{"compound": "GB diffusion of Cd in the Σ5 (310)[001] symmetric tilt GB of fcc Cu", "method": "RPBE", "remark": "the same calculation in r2SCAN missed its lab check", "energy of the substitutional Cd above the most stable state of Cd there [eV]": 0.00, "energy of the pair of substitutional Cd and a vacancy on Cu sites above the most stable state of Cd there [eV]": 0.33, "energy of the Cd interstitial or interstitialcy above the most stable state of Cd there [eV]": 0.22}